First-principles data

Task: estimate the PET-OMat-S (machine-learned potential) result for neutral W on the Ga site (WGa) in WGa4 in #229 (supercell size: 25 atoms, chemical potential limit: W-rich).
Answer: energy of formation 3.5 eV

Q: What does GAM give for neutral Ni on the Sn site (NiSn) (site 3 of 3) in Sr2PdNi3Sn4 in #115 (30-atom supercell, elemental reference states) (remark: doubtful: it includes the strain energy of another functional's geometry)?
A: The energy of formation is 1.2 eV.